bcc Li(110) on top of cubic TmMg(110), lattice match 2 / r²SCAN+rVV10 / work of separation per unit area: 1.41 J/m2 / shortest nearest-neighbour distance across the interface: 2.90 Å / work function difference (film minus the substrate): -0.584 eV
SiO2(110) [I-42d] grown on orthorhombic InGaN2(010) [wurtzite (10-10)] / r²SCAN+rVV10 with HSE06 band edges / valence-band edge of the film above that of the substrate: -2.97 eV / conduction-band edge of the film above that of the substrate: 3.27 eV
orthorhombic Ba2ZnBi2(011) on top of rhombohedral Sb2TeSe2(0001), lattice match 2 / r²SCAN+rVV10 / work of separation per unit area: 0.408 J/m2 / shortest nearest-neighbour distance across the interface: 3.19 Å
Fe5Ir3 (Cmmm) / r2SCAN / mean atomic volume: 13.2 Å^3/atom
Zr/a-HfO2 / r2SCAN (remark: a learned potential made the glass) / Φm,vac (separated metal slab): 3.40 eV / work of adhesion Wad for rigid separation: 3.76 J/m2
Cr on BP(110) / r²SCAN with HSE06 band edges (remark: this method failed a lab check: a barrier's change between two contacts on one III–V crystal; this method failed a lab check: a barrier's change between two nitrides or other such compounds on Si or Ge) / ΦBn: 0.980 eV / ΦBp: 0.967 eV
rhombohedral CdCN2(01-12) on top of monoclinic HfZrO4(001) [ferroelectric hafnia (100)], lattice match 2 / r²SCAN+rVV10 / work of separation per unit area: 0.772 J/m2 / shortest nearest-neighbour distance across the interface: 2.28 Å / interface dipole Δ: -0.872 eV
P42/nmc HfO2(001) on I-42m Cu2CdSnS4(001) / r²SCAN+rVV10 / work of separation per unit area: 0.346 J/m2 / shortest nearest-neighbour distance across the interface: 2.15 Å / interface dipole Δ: -0.342 eV
Fm-3m Rh(100) on Fd-3m Ti2C(100) / r²SCAN+rVV10 / work of separation per unit area: 4.85 J/m2 / shortest nearest-neighbour distance across the interface: 2.02 Å / work function difference (film minus the substrate): 1.30 eV
amorphous SiO2/HfO2 interface modified by an oxide layer of 75 at.% Nd and 25 at.% Hg on a cation basis / r2SCAN (remark: a learned potential made the glass) / threshold voltage shift ΔVth: -0.796 V / thickness increase: 2.65 Å / energy per cation relative to the crystalline oxide: -0.220 eV
I4/mmm Ba2ZrO4(001) on F-43m GaAs(100), fit 2 / r²SCAN+rVV10 / work of separation per unit area: 1.05 J/m2 / shortest nearest-neighbour distance across the interface: 1.92 Å / interface dipole Δ: -3.46 eV
tetragonal Sn(101) on top of trigonal Ti2O(0001), lattice match 2 / r²SCAN+rVV10 / work of separation per unit area: 2.93 J/m2 / shortest nearest-neighbour distance across the interface: 2.79 Å / work function difference (film minus the substrate): -0.637 eV
tetragonal BaZrN2(001) on top of cubic CdTe(100) / r²SCAN+rVV10 / work of separation per unit area: 0.827 J/m2 / shortest nearest-neighbour distance across the interface: 2.16 Å / interface dipole Δ: -2.41 eV
SiO2(100) [P41212] grown on cubic GaSb(110) / r²SCAN+rVV10 with HSE06 band edges / valence-band edge of the film above that of the substrate: -4.03 eV / conduction-band edge of the film above that of the substrate: 2.91 eV
cubic RuAl(100) on top of rhombohedral NaInS2(10-14) / r²SCAN+rVV10 / shortest nearest-neighbour distance across the interface: 2.24 Å / interface dipole Δ: 0.735 eV
TaN(10-10) [P-6m2] on top of scheelite-type HfGeO4(112) / r²SCAN+rVV10 (remark: this method failed a lab check: work of separation) / work of separation per unit area: 1.87 J/m2
orthorhombic YSi(111) on top of monoclinic Bi2O3(010) / r²SCAN+rVV10 / shortest nearest-neighbour distance across the interface: 1.74 Å / interface dipole Δ: 0.0450 eV
Hf3V/a-HfO2 / r2SCAN (remark: a learned potential made the glass; this method failed a lab check: effective work function on HfO₂) / gate electrode EWF: 3.53 eV
cubic Ti2C(111) on top of InSe(0001) [P-6m2] / r²SCAN+rVV10 (remark: this method failed a lab check: work of separation) / work of separation per unit area: 2.72 J/m2
GaSb/In0.5625Al0.4375As0.5Sb0.5, pseudomorphic on GaSb(001) / HSE06 + spin-orbit coupling / conduction-band edge of the second layer above that of the first layer: -0.123 eV / valence-band edge of the first layer above that of the second layer: 0.446 eV / computed band gap Eg of the first layer: 0.589 eV / computed band gap Eg of the second layer: 0.912 eV
cubic FeSi(100) on top of tetragonal Bi2OS2(001) / r²SCAN+rVV10 / work of separation per unit area: 1.49 J/m2 / shortest nearest-neighbour distance across the interface: 2.10 Å / interface dipole Δ: 0.319 eV
ErSi deposited on Si(110) / r2SCAN / interface energy E_int: 0.963 J/m2
GaW on amorphous HfSiO4 / r²SCAN with HSE06 band edges (remark: a learned potential made the glass; doubtful) / ΦBp: 4.53 eV
Cu(111)/cuprite-structured Cu2O(111) interface / r²SCAN+rVV10 with HSE06 band edges / ΦBn: 0.881 eV